{"formula": "thermal ALD of Rh on Rh(111) from Rh(MeCp)(chd), then N2H4", "case": "doses: 10 Pa for 2 s then 100 Pa for 10 s, with 5 s purges, chd: 1,3-cyclohexadiene", "xc": "a mean-field microkinetic model on rev-vdW-DF2 (worse than guessing on published processes)", "remark": "this model missed its lab check; the model has no sink for the precursor's carbon, so any that stays limits growth; self-limited growth", "net Rh gain per ALD cycle at a substrate temperature of 400 °C [atoms/nm²]": 1.8}